Simulation summary

Q: What does r2SCAN+rVV10 give for the etch step (*O)3Sn(OH) + HF(g) + H2O(g) → (*O)3SnF + H2O(g) + H2O(g) (HF replacing OH, with H2O as the proton's relay; Sn in place of the reacting Si atom) on α-cristobalite SiO2 cut along the (101) plane and hydroxylated to 4.9 Q³ Si–OH groups per nm² (1.63 nm² surface cell) (remark: not checked against measurements; a lower adsorbed state, with the proton already passed, may exist)?
A: The simultaneous adsorption energy of both reactant molecules (below zero when bound) is -1.75 eV.

Q: What does ωB97M-V//r2SCAN+rVV10 give for the etch step (*N)3SiF + HF(g) + H2O(g) → (*N)2SiF2 + *NH + H2O(g) (HF breaking the Si-N back bond, with H2O as the proton's relay) on amorphous Si3N4 with 4.3 NH2 and 4.3 NH per nm² (reactant-state bonds at one Si centre: r(Si–F) = 1.59 Å, r(Si–N) = 1.73/1.76/1.78 Å, cell area = 1.16 nm²) (remark: not checked against measurements; one patch of a glass that a learned potential made; one site of one small amorphous model; the surface is metastable, as it has a lower form)?
A: The joint adsorption energy of both molecules prior to reaction, with negative values for bound states is -1.37 eV and the reaction energy ΔE = E(separated products) − E(separated reactants), best site found is -2.03 eV.

Task: estimate the r2SCAN+rVV10 result for the etch step (*Si)SiF3 + HF(g) + H2O(g) → *SiH + H2O(g) + SiF4(g) (HF breaking the last Si-Si back bond, with H2O as the proton's relay) on (111)-oriented silicon in which every top surface atom carries one H atom (1.15 nm² surface cell) (remark: not checked against measurements).
Answer: simultaneous adsorption energy of both reactant molecules (below zero when bound) -0.82 eV, ΣE(isolated products) − ΣE(isolated reactants) -1.23 eV, reaction energy from separated reactants to adsorbed products -1.57 eV and energy cost of releasing both volatile products from the surface into the gas phase 0.34 eV